First-principles data

Calculations on an O atom (neighbours Ga at 1.84 Å (which has 4 O), In at 2.08 Å (5 O), In at 2.13 Å (5 O)) in reduced-density amorphous InGaZnO$_4$ (ρ = 4.75 g cm⁻³) (sample 4, generated by quenching, no defect introduced, smeared by 1 eV, energy axis anchored to the peak position measured for ZnO) with r²SCAN with half a core hole (remark: such values missed their lab check; a learned potential made the glass) yield an onset of the O K-edge absorption (where the cross-section reaches 0.25 Mb) of 531.11 eV, a centroid of the O K-edge absorption (over 528 to 548 eV) of 538.92 eV, a peak energy of the O K-edge absorption (1st of 3 peaks) of 534.2 eV, a peak energy of the O K-edge absorption (2nd of 3 peaks) of 539.0 eV and a peak energy of the O K-edge absorption (3rd of 3 peaks) of 545.5 eV.